First-principles data

According to HSE06 ΔSCF, an O atom (bonded to 3 Zr at 2.00 to 2.21 Å; 4.8 Å from the defect's centre; 2.4 Å into the amorphous ZrO2 from the interface) at interstitial H (charge -1; 4.0 Å into the amorphous ZrO2 from the interface) in a stack of amorphous ZrO2 on amorphous Al2O3 (remark: atoms' shifts narrowly missed their lab check; one small model of the interface; includes a wider rearrangement of the stack) has an O 1s binding energy shift relative to the average inside the defect-free amorphous ZrO₂ of 0.06 eV.
According to r²SCAN ΔSCF, an O atom (neighbours Ga at 1.88 Å (which has 5 O), Ga at 1.89 Å (5 O), Ga at 1.98 Å (4 O); 2.93 Å from the defect) at an O vacancy (charge 0; the missing O was bonded to 3 Ga; nearest metals Ga at 1.4 Å, Ga at 1.7 Å, Ga at 2.8 Å, Ga at 3.1 Å and Ga at 3.3 Å) in amorphous oxide of In and Ga in the atomic ratio 1:5 (remark: not checked against measurements; a learned potential made the glass; includes a lasting rearrangement of the glass) has an O 1s XPS binding energy shift vs. the mean over O atoms in the defect-free film of -1.10 eV.
At the r²SCAN ΔSCF on r²SCAN+rVV10 geometries level, an O atom (bonded to H and P; donating an H bond to O) of intact adsorbed BuPO3H2 on a-SiO₂ with F coverage of 4.1 nm⁻² (coverage 0.69 per nm²) (remark: not checked against measurements; one small patch, and a learned potential made the glass; the surface is metastable, as it has a lower form) shows a core-level O 1s binding-energy shift (relative to O bonded to H and P in gaseous BuPO3H2) of 0.34 eV, an initial-state part of the O 1s shift (relative to O bonded to H and P in gaseous BuPO3H2) of 1.51 eV and a final-state (screening) part of the O 1s shift (relative to O bonded to H and P in gaseous BuPO3H2) of -1.17 eV.
At the HSE06 ΔSCF on r²SCAN geometries level, an O atom (neighbours Zn at 2.07 Å (which has 4 O), Zn at 2.12 Å (4 O), In at 2.16 Å (5 O), In at 2.20 Å (5 O); 3.0 Å from the defect) at an O vacancy holding one H (charge +1; as H on metal; the missing O was bonded to 1 In and 3 Zn; nearest metals Zn at 1.9 Å, Zn at 2.0 Å, In at 2.3 Å, Zn at 2.6 Å and Zn at 3.4 Å) in amorphous oxide of In and Zn in the atomic ratio 1:2 (remark: not checked against measurements; a learned potential made the glass; without the cell's charged background, about 0.2 eV higher per unit of positive charge) shows an O 1s XPS binding energy shift vs. the mean over O atoms in the defect-free film of -0.24 eV.
At the r²SCAN ΔSCF on r²SCAN+rVV10 geometries level, an O atom (in C4H10AlO; bonded to C and Al, and to Al of the surface) of the adsorbed product of the step O-H* + AlMe2(OiPr) → O-AlMe(OiPr)* + CH4 on chlorinated α-Al2O3(0001), with 5.1 terminal Cl and 5.1 bridging OH per nm² (coverage 0.73 per nm²) (remark: not checked against measurements; the product may have lower forms) shows a ΔBE(O 1s) vs. O bonded to C and Al in AlMe2(OiPr)(g) of 1.88 eV, an initial-state part of the O 1s shift (relative to O bonded to C and Al in gaseous AlMe2(OiPr)) of 2.92 eV and a final-state (screening) part of the O 1s shift (relative to O bonded to C and Al in gaseous AlMe2(OiPr)) of -1.04 eV.
According to PBEsol ΔSCF on HSE06 geometries, an O atom (bonded to 1 Si at 1.65 Å and 2 Ga at 1.91 to 2.19 Å; 4.8 Å from the defect's centre; 0.8 Å into the amorphous SiO2 from the interface) at an N vacancy (charge +3; 3.4 Å into the GaN from the interface) in a stack of SiO₂ layer on the (1-100) surface of GaN (remark: atoms' shifts narrowly missed their lab check; one small model of the interface; not converged with the cell's size) has an O 1s binding energy shift relative to the average inside the defect-free amorphous SiO₂ of 0.56 eV and an O 1s initial-state shift with respect to the average binding energy in the interior of the amorphous SiO₂ without the defect of 2.07 eV.
According to PBEsol ΔSCF on r²SCAN+rVV10 geometries, a surface O atom (bonded to H and 2 La; accepting an H bond from N; 0.1 Å above the adsorbate-free surface's top heavy atom) beside intact adsorbed aniline on hydroxylated hexagonal La2O3(0001), with 10.0 OH per nm² (coverage 0.83 per nm²) (remark: its lab check passed, but had no case like this; one of several forms of this termination; the surface is metastable, as it has a lower form; the substrate's O line converged slowly; a bond of the surface opens; a little less sure, as it converged slowly) has a ΔEB(O 1s) relative to the substrate line of 2.23 eV.
According to HSE06 ΔSCF, an O atom (bonded to 1 C at 1.52 Å and 2 Si at 1.83 to 1.91 Å; 4.5 Å from the defect's centre; 1.0 Å into the amorphous SiO2 from the interface) at an O vacancy (charge +2; 0.3 Å into the amorphous SiO2 from the interface) in a stack of SiO₂ on a 4H-SiC(1-100) substrate (remark: atoms' shifts narrowly missed their lab check; one small model of the interface) has a XPS binding-energy shift of O 1s from the same atom's defect-free value of 2.64 eV.